Simulation summary

Task: estimate the HSE06 on r2SCAN geometries result for a Zn atom (bonded to 4 O; 2.58 Å from the defect) at an O vacancy (charge +2; the missing O was bonded to 2 Ga and 1 Zn; nearest metals Zn at 1.9 Å, Ga at 2.2 Å, Zn at 2.5 Å, Zn at 2.6 Å and Ga at 2.9 Å) in amorphous InGaZnO_x (In/Ga/Zn molar ratio 1/1/2) (remark: such values missed their lab check; a learned potential made the glass; includes a lasting rearrangement of the glass).
Answer: nuclear quadrupole coupling constant C_Q of ⁶⁷Zn 24.6 MHz

Q: What does LAK on r2SCAN geometries give for a Zn atom (bonded to 4 O; 2.62 Å from the defect) at interstitial H (charge -1; as H on metal; nearest metals Ga at 1.6 Å, In at 2.5 Å, In at 2.5 Å, Zn at 2.6 Å and Ga at 2.6 Å) in InGaZnO4 in a low-density amorphous state at 5.53 g/cm³ (remark: such values missed their lab check; a learned potential made the glass; usually not the lowest form at this charge)?
A: The nuclear quadrupole coupling constant C_Q of ⁶⁷Zn is 37.1 MHz.

Task: estimate the LAK on r2SCAN geometries result for a Zn atom (bonded to 3 O; to 4 O without the defect; 2.48 Å from the defect) at an O vacancy holding one H (charge +1; as H on metal; the missing O was bonded to 2 In, 1 Ga and 1 Zn; nearest metals Ga at 1.8 Å, In at 2.1 Å, Zn at 2.5 Å, In at 2.5 Å and In at 3.6 Å) in amorphous In-Ga-Zn oxide (In:Ga:Zn = 2:3:1) (remark: such values missed their lab check; a learned potential made the glass).
Answer: nuclear quadrupole coupling constant C_Q of ⁶⁷Zn 51.3 MHz

Q: What does LAK on r2SCAN geometries give for a Zn atom (bonded to 4 O; 3.48 Å from the defect) at an O vacancy (charge 0; the missing O was bonded to 2 In and 1 Ga; nearest metals Ga at 1.5 Å, In at 1.8 Å, Zn at 3.2 Å, In at 3.3 Å and Zn at 3.4 Å) in amorphous In-Ga-Zn oxide (In:Ga:Zn = 5:1:6) (remark: such values missed their lab check; a learned potential made the glass; includes a lasting rearrangement of the glass)?
A: The nuclear quadrupole coupling constant C_Q of ⁶⁷Zn is -20.7 MHz.

Q: What does LAK on r2SCAN geometries give for a Zn atom (bonded to 3 O and 1 H; to 4 O without the defect; 1.91 Å from the defect) at an O vacancy holding one H (charge +1; as H on metal; the missing O was bonded to 1 In, 1 Ga and 2 Zn; nearest metals Ga at 1.7 Å, Zn at 2.1 Å, Zn at 2.3 Å, In at 2.8 Å and Ga at 3.5 Å) in amorphous In-Ga-Zn oxide (In:Ga:Zn = 1:3:2) (remark: such values missed their lab check; a learned potential made the glass)?
A: The nuclear quadrupole coupling constant C_Q of ⁶⁷Zn is 40.6 MHz.

Task: estimate the LAK on r2SCAN geometries result for a Zn atom (bonded to 5 O; 3.48 Å from the defect) at an O vacancy (charge 0; the missing O was bonded to 3 In and 1 Ga; nearest metals In at 1.4 Å, Ga at 2.1 Å, In at 2.3 Å, In at 2.6 Å and Zn at 3.3 Å) in amorphous InGaZnO_x (In/Ga/Zn molar ratio 3/2/1) (remark: such values missed their lab check; a learned potential made the glass; it may ionize in a larger cell).
Answer: nuclear quadrupole coupling constant C_Q of ⁶⁷Zn 18.4 MHz

Task: estimate the HSE06 on r2SCAN geometries result for a Zn atom (bonded to 3 O and 2 H; to 4 O without the defect; 1.70 Å from the defect) at an O vacancy holding two H (charge 0; as two H on metals; the missing O was bonded to 1 In and 3 Zn; nearest metals Zn at 1.9 Å, Zn at 2.1 Å, Zn at 2.2 Å, In at 2.3 Å and Zn at 3.0 Å) in amorphous indium zinc oxide with an atomic In:Zn ratio of 1:3 (remark: such values missed their lab check; a learned potential made the glass).
Answer: nuclear quadrupole coupling constant C_Q of ⁶⁷Zn -18.7 MHz

Task: estimate the HSE06 on r2SCAN geometries result for a Zn atom (bonded to 4 O; 2.49 Å from the defect) at an O vacancy holding two H (charge +2; as one H on metal and a hydroxyl; the missing O was bonded to 1 Ga and 2 Zn; nearest metals Ga at 1.8 Å, Zn at 1.9 Å, Zn at 2.9 Å, Ga at 3.3 Å and Zn at 3.4 Å) in amorphous In-Ga-Zn oxide (In:Ga:Zn = 1:1:4) (remark: such values missed their lab check; a learned potential made the glass; the sign means little, as η is near 1).
Answer: nuclear quadrupole coupling constant C_Q of ⁶⁷Zn -12.7 MHz

Task: estimate the LAK on r2SCAN geometries result for a Zn atom (bonded to 4 O; 2.40 Å from the defect) at interstitial H (charge -1; as H on metal; nearest metals Ga at 1.7 Å, Zn at 2.0 Å, Zn at 2.4 Å, Zn at 2.8 Å and Zn at 3.2 Å) in amorphous InGaZnO_x (In/Ga/Zn molar ratio 2/1/3) (remark: such values missed their lab check; a learned potential made the glass; usually not the lowest form at this charge).
Answer: nuclear quadrupole coupling constant C_Q of ⁶⁷Zn -14.6 MHz

Task: estimate the HSE06 on r2SCAN geometries result for a Zn atom (bonded to 3 O; to 4 O without the defect; 1.79 Å from the defect) at an O vacancy (charge 0; the missing O was bonded to 3 In and 1 Zn; nearest metals Zn at 1.8 Å, In at 1.9 Å, In at 2.1 Å, In at 2.2 Å and In at 3.6 Å) in amorphous InGaZnO_x (In/Ga/Zn molar ratio 2/1/1) (remark: such values missed their lab check; a learned potential made the glass; includes a lasting rearrangement of the glass).
Answer: nuclear quadrupole coupling constant C_Q of ⁶⁷Zn -19.1 MHz

Q: What does HSE06 on r2SCAN geometries give for a Zn atom (neighbours O at 1.93, 2.02 and 2.06 Å; H at 1.64 Å; nearest metal Zn at 2.74 Å; 1.64 Å from the defect) at an O vacancy holding one H (charge +1; as H on metal; the missing O was bonded to 2 In and 2 Zn; nearest metals Zn at 1.7 Å, In at 2.5 Å, In at 2.7 Å, Zn at 2.8 Å and Ga at 3.1 Å) in amorphous In-Ga-Zn oxide (In:Ga:Zn = 5:1:3) (remark: such values missed their lab check; a learned potential made the glass; includes a lasting rearrangement of the glass; the sign means little, as η is near 1)?
A: The nuclear quadrupole coupling constant C_Q of ⁶⁷Zn is 24.6 MHz and the electric-field-gradient (EFG) asymmetry η is 0.91.

Q: What does HSE06 on r2SCAN geometries give for a Zn atom (bonded to 3 O; to 4 O without the defect; 2.44 Å from the defect) at an O vacancy (charge 0; the missing O was bonded to 1 In and 3 Zn; nearest metals In at 1.3 Å, Zn at 1.7 Å, Zn at 2.4 Å, Zn at 2.6 Å and Zn at 3.5 Å) in amorphous indium zinc oxide with an atomic In:Zn ratio of 1:2 (remark: such values missed their lab check; a learned potential made the glass)?
A: The nuclear quadrupole coupling constant C_Q of ⁶⁷Zn is 33.0 MHz.

Q: What does LAK on r2SCAN geometries give for a Zn atom (bonded to 4 O; 3.22 Å from the defect) at an O vacancy (charge 0; the missing O was bonded to 1 Ga and 2 Zn; nearest metals Ga at 1.6 Å, Zn at 1.6 Å, Zn at 1.7 Å, Zn at 3.2 Å and Ga at 3.3 Å) in amorphous Ga-Zn oxide (Ga:Zn = 1:5) (remark: such values missed their lab check; a learned potential made the glass)?
A: The nuclear quadrupole coupling constant C_Q of ⁶⁷Zn is 28.4 MHz.

Q: What does LAK on r2SCAN geometries give for a Zn atom (bonded to 4 O; 2.56 Å from the defect) at interstitial H (charge +1; as a hydroxyl; nearest metals Zn at 2.4 Å, Zn at 2.5 Å, Zn at 2.6 Å, Zn at 2.6 Å and Zn at 2.7 Å) in amorphous indium zinc oxide with an atomic In:Zn ratio of 1:5 (remark: such values missed their lab check; a learned potential made the glass; includes a lasting rearrangement of the glass)?
A: The nuclear quadrupole coupling constant C_Q of ⁶⁷Zn is 29.5 MHz.

Q: What does HSE06 on r2SCAN geometries give for a Zn atom (bonded to 4 O; 3.99 Å from the defect) at an O vacancy (charge 0; the missing O was bonded to 4 Zn; nearest metals Zn at 1.5 Å, Zn at 1.5 Å, Zn at 1.8 Å, Ga at 2.9 Å and Zn at 3.0 Å) in amorphous gallium zinc oxide with an atomic Ga:Zn ratio of 1:2 (remark: such values missed their lab check; a learned potential made the glass)?
A: The nuclear quadrupole coupling constant C_Q of ⁶⁷Zn is -15.6 MHz.

Task: estimate the r²SCAN result for a Zn atom (bonded to 4 O at 1.92 to 2.00 Å) in amorphous In-Ga-Zn oxide (In:Ga:Zn = 3:1:2) (defect-free, quenched sample 2) (remark: such values missed their lab check; a learned potential made the glass).
Answer: nuclear quadrupole coupling constant C_Q of ⁶⁷Zn 10.0 MHz and electric-field-gradient (EFG) asymmetry η 0.80

Q: What does LAK on r2SCAN geometries give for a Zn atom (bonded to 5 O; 3.30 Å from the defect) at an O vacancy holding two H (charge +2; as one H on metal and a hydroxyl; the missing O was bonded to 1 In, 1 Ga and 1 Zn; nearest metals Ga at 2.1 Å, Zn at 2.5 Å, In at 2.7 Å, Zn at 3.3 Å and Ga at 3.5 Å) in amorphous InGaZnO_x (In/Ga/Zn molar ratio 1/3/6) (remark: such values missed their lab check; a learned potential made the glass)?
A: The nuclear quadrupole coupling constant C_Q of ⁶⁷Zn is 22.7 MHz.

Task: estimate the LAK on r2SCAN geometries result for a Zn atom (bonded to 4 O; 2.68 Å from the defect) at interstitial H (charge +1; as a hydroxyl; nearest metals Zn at 2.7 Å, In at 2.7 Å, In at 2.9 Å, Zn at 3.0 Å and In at 3.2 Å) in amorphous In-Zn oxide (In:Zn = 2:1) (remark: such values missed their lab check; a learned potential made the glass).
Answer: nuclear quadrupole coupling constant C_Q of ⁶⁷Zn 29.4 MHz

Q: What does r²SCAN give for a Zn atom (bonded to 4 O at 1.86 to 2.02 Å) in amorphous InGaZnO_x (In/Ga/Zn molar ratio 4/2/3) (defect-free, quenched sample 2) (remark: such values missed their lab check; a learned potential made the glass)?
A: The nuclear quadrupole coupling constant C_Q of ⁶⁷Zn is -27.3 MHz and the electric-field-gradient (EFG) asymmetry η is 0.74.

Q: What does r²SCAN give for a Zn atom (bonded to 3 O; to 4 O without the defect; 1.91 Å from the defect) at an O vacancy (charge 0; the missing O was bonded to 1 In, 2 Ga and 1 Zn; nearest metals Ga at 1.6 Å, In at 1.6 Å, Zn at 1.9 Å, Ga at 3.2 Å and Ga at 3.2 Å) in amorphous InGaZnO_x (In/Ga/Zn molar ratio 1/2/1) (remark: such values missed their lab check; a learned potential made the glass; includes a lasting rearrangement of the glass)?
A: The nuclear quadrupole coupling constant C_Q of ⁶⁷Zn is 32.8 MHz and the electric-field-gradient (EFG) asymmetry η is 0.29.

Q: What does r²SCAN give for a Zn atom (neighbours O at 1.94, 2.01 and 2.05 Å; H at 1.64 Å; nearest metal In at 3.10 Å; 1.64 Å from the defect) at an O vacancy holding one H (charge -1; as H on metal; the missing O was bonded to 2 In and 2 Zn; nearest metals Ga at 1.6 Å, In at 1.6 Å, Zn at 2.1 Å, Ga at 3.2 Å and Zn at 3.4 Å) in amorphous InGaZnO_x (In/Ga/Zn molar ratio 3/1/1) (remark: such values missed their lab check; a learned potential made the glass; it may ionize in a larger cell; metals trap two of the electrons, and in HSE06 such forms are almost never as stable as charge +1; the sign means little, as η is near 1)?
A: The nuclear quadrupole coupling constant C_Q of ⁶⁷Zn is 18.7 MHz and the electric-field-gradient (EFG) asymmetry η is 0.93.

Task: estimate the r²SCAN result for a Zn atom (bonded to 4 O at 1.91 to 2.08 Å) in amorphous InGaZnO_x (In/Ga/Zn molar ratio 2/1/2) (defect-free, quenched sample 3) (remark: such values missed their lab check; a learned potential made the glass).
Answer: nuclear quadrupole coupling constant C_Q of ⁶⁷Zn -25.9 MHz and electric-field-gradient (EFG) asymmetry η 0.75

Q: What does LAK on r2SCAN geometries give for a Zn atom (bonded to 4 O; 3.57 Å from the defect) at interstitial H (charge -1; as a hydroxyl; nearest metals Zn at 2.5 Å, In at 2.7 Å, In at 2.8 Å, Ga at 2.9 Å and Zn at 2.9 Å) in amorphous In-Ga-Zn oxide (In:Ga:Zn = 2:2:1) (remark: such values missed their lab check; a learned potential made the glass; it may ionize in a larger cell; metals trap two of the electrons, and in HSE06 such forms are almost never as stable as charge +1; includes a lasting rearrangement of the glass)?
A: The nuclear quadrupole coupling constant C_Q of ⁶⁷Zn is -11.8 MHz.

Q: What does LAK on r2SCAN geometries give for a Zn atom (bonded to 4 O; 2.81 Å from the defect) at an O vacancy holding one H (charge +1; as H on metal; the missing O was bonded to 3 In and 1 Zn; nearest metals In at 2.0 Å, In at 2.3 Å, In at 2.5 Å, Zn at 2.6 Å and Zn at 2.6 Å) in amorphous In-Zn oxide (In:Zn = 1:1) (remark: such values missed their lab check; a learned potential made the glass)?
A: The nuclear quadrupole coupling constant C_Q of ⁶⁷Zn is -20.7 MHz.